DFT results

Calculations on the point defect Hg_Ga (next to 5 Ga, 1 Sn and 6 Ti) in SnGa5Ti4 (P4/m, #83) (1 in every 15 substituted) with r²SCAN yield a density of states within about 0.4 eV of the Fermi level of 0.507 states/eV per atom.
With rVV10, we obtain for Pt4Ti3ZrSi4 (Pm, #6) a density of states within about 0.4 eV of the Fermi level of 0.429 states/eV per atom.
With HISS, we obtain for NiHf4Ge4 (C2/m, #12) a density of states within about 0.4 eV of the Fermi level of 0.335 states/eV per atom.
With GGA-PBEsol, we obtain for a neutral Ta-on-W antisite (site 3 of 3) in Ta2W3MoN6 (Cm) (36-atom cell) a density of states within about 0.4 eV of the Fermi level of 0.437 states/eV per atom.